First-principles data

According to r²SCAN, an O vacancy with added N near the interface of amorphous HfO2 on amorphous InGa3Zn2O8 (0.1 Å into the amorphous HfO2 from interface 2) (remark: one site in one model; shallow levels aren't counted; includes a wider rearrangement of the stack; its depth differs with its charge) has a stable charge with the Fermi level at the VBM of amorphous InGa3Zn2O8 of 4 e and a stable charge with the Fermi level at the CBM of amorphous InGa3Zn2O8 of -1 e. According to r2SCAN+rVV10, one Cu atom on free-standing monolayer h-BN with a four-atom hole (one N and its three neighbours) whose 6 rim atoms are replaced by O (where it lands, in a periodic sheet of 68 atoms) has a highest filled level relative to the vacuum (on the atom's side) of -3.58 eV and a lowest empty level relative to the vacuum (on the atom's side) of -2.08 eV. According to HSE, a Li<sub>C</sub> center in cubic diamond (C) has a zero phonon line (electron capture at charge 0) of 2.91 eV, a relaxation energy (electron capture at charge 0) of 0.17 eV, a mean phonon energy (electron capture at charge 0) of 124 meV, a lower bound on the Huang Rhys factor (electron capture at charge 0) of 1.4, a classical barrier to nonradiative capture (electron capture at charge 0) of 10.91 eV and an emission peak if radiative (electron capture at charge 0) of 2.73 eV. At the r2SCAN+rVV10//rev-vdW-DF2 level, MoF<sub>5</sub>* on H-precovered Mo(110), 10.7 H nm⁻² (surface cell area 1.12 nm²) (remark: the same calculation in rev-vdW-DF2 missed its lab check on clean surfaces; an adsorbed state may be short-lived; it may split as it lands) shows a change in adsorption energy from the clean surface (positive if weaker) of 0.89 eV. According to rev-vdW-DF2, the reaction H2* + F* → HF* + H* on Si-terminated hexagonal MoSi2(10-11) (remark: this method missed its lab check; DFT didn't follow the whole path) has an activation barrier from the separately adsorbed reactants of 1.33 eV. At the PBEsol (partly with r2SCAN force constants) + T-matrix and Boltzmann transport level, a Na<sub>i</sub> center in c-BP (charge state +1, free-carrier scattering neglected, defect concentration 1 × 10²⁰ cm⁻³) (remark: the same calculation in r2SCAN missed its lab check on dopants that give free carriers) shows a mean phonon-defect scattering rate (1.5 THz) of 0.058 ns⁻¹, a mean phonon-defect scattering rate (2 THz) of 0.19 ns⁻¹, a mean phonon-defect scattering rate (3 THz) of 1.1 ns⁻¹, a mean phonon-defect scattering rate (4 THz) of 4.0 ns⁻¹, a mean phonon-defect scattering rate (6 THz) of 39 ns⁻¹ and a mean phonon-defect scattering rate (8 THz) of 100 ns⁻¹. At the r2SCAN+rVV10 level, a shorted metal-ferroelectric-metal structure of Pca2_1 Hf<sub>0.5</sub>Zr<sub>0.5</sub>O<sub>2</sub>(001) with W-terminated WN(0001) as top and bottom electrodes (8 cation planes thick, ordered alloy, NiAs-type WN strained to fit the film, abrupt single-domain model, polarization counted from cubic fluorite, planes counted from the interface that the polarization points away from) (remark: not checked against measurements; the electrode is strained by up to 7.2%) shows a density of states at the Fermi level in cation plane 1 of 0.032 per eV per cation, a density of states at the Fermi level in cation plane 2 of 0.0020 per eV per cation, a density of states at the Fermi level in cation plane 3 of 9.1e-05 per eV per cation, a density of states at the Fermi level in cation plane 4 of 7.5e-06 per eV per cation, a density of states at the Fermi level in cation plane 5 of 4e-05 per eV per cation and a density of states at the Fermi level in cation plane 6 of 0.00041 per eV per cation. At the transition-state theory on RPBE level, a lone Cr ad-atom on Co(0001) (remark: the same calculation in r2SCAN+rVV10 missed its lab check on barriers; functionals disagree on its spin) shows a rate per path of hopping in the easiest direction (25 °C) of 6.6e+10 s⁻¹. At the r2SCAN + a Boltzmann size-effect model level, V<sub>3</sub>PN (space group Cmcm, No. 63) (monocrystalline with (001) top facet, current flow along [100], zero surface specularity) (remark: not checked against measurements; its bulk resistivity comes from a calculation that missed its lab check; the mean free path is too short for Boltzmann transport to be reliable) shows a thin-film resistivity at 295 K (5 nm thick) of 66.3 μΩ cm, a thin-film resistivity at 295 K (10 nm thick) of 61.8 μΩ cm and a thin-film resistivity at 295 K (20 nm thick) of 59.6 μΩ cm. At the HSE06 ΔSCF level, a Si atom (bonded to 4 N at 1.74 to 1.91 Å; 4.0 Å from the defect's centre; 2.2 Å into the amorphous Si3N4 from the interface at the Ga face (0001) of GaN) at a Ga dangling bond (backed by three N) (charge +1; 1.1 Å into the GaN from the interface at the Ga face (0001) of GaN) in a stack of Si3N4 on the polar faces of GaN (remark: atoms' shifts narrowly missed their lab check; one small model of the interface; the frozen core made Si's shifts 12% too large in test molecules) shows a core-level Si 2p binding-energy shift (relative to the mean line inside the amorphous Si3N4 without the defect) of 0.95 eV. At the HSE06 on r2SCAN geometries (VASP) level, interstitial argon at an extrinsic stacking fault (ESF) on the (111) plane of Si (space group Fd-3m, No. 227) (net charge 0 e) (remark: not checked against measurements) shows a segregation energy (on the lowest site in or beside the fault, negative if bound) of -1.686 eV. At the RPBE//rev-vdW-DF2 level, the reaction PH2* → PH* + H* on Ru(0001) (remark: the saddle is mainly another motion than the bond's breaking) shows an activation barrier from the adsorbed reactant of 0.15 eV. At the RPBE//rev-vdW-DF2 level, RhCl(CO)<sub>2</sub>* + Al* → Rh(CO)<sub>2</sub>* + AlCl* on Rh(111) (remark: this method puts whole depositions too far uphill) shows a reaction energy (each species adsorbed separately) of -1.11 eV. At the r2SCAN+rVV10 level, butanethiol adsorbed on non-crystalline InGaZnO<sub>4</sub> with 6.9 surface OH groups per square nanometer (1.16 nm² supercell) (remark: not checked against measurements; one patch of a glass that a learned potential made; the slab has a lower form) shows a molecular adsorption energy (negative if bound) of -1.01 eV. According to r2SCAN + Boltzmann transport with a constant mean free path, ScPt<sub>2</sub>Si (space group Cmcm, No. 63) (DFT-r2SCAN optimised structure, a<sub>0</sub> < c<sub>0</sub> < b<sub>0</sub>) (remark: not checked against measurements) has a transverse orbital magnetoresistance Δρ/ρ (averaged over three axes, with field times mean free path at 100 T nm) of 0.72 %, a transverse orbital magnetoresistance Δρ/ρ (averaged over three axes, with field times mean free path at 1000 T nm) of 23 %, a longitudinal orbital magnetoresistance Δρ/ρ (averaged over three axes, with field times mean free path at 100 T nm) of 0.25 % and a longitudinal orbital magnetoresistance Δρ/ρ (averaged over three axes, with field times mean free path at 1000 T nm) of 6.8 %. According to RPBE//rev-vdW-DF2, the reaction cyclo[CH2CH2CHCHCH]* → CpH* + H* on Pt(111) (remark: not checked against measurements) has a reaction energy (each species adsorbed separately) of 0.01 eV.